Computed values

Formula, Space group, Theory, Electronic permittivity in r2SCAN
triclinic WTl4O5, P-1, "r2SCAN, on the structure from HSE06", 6.43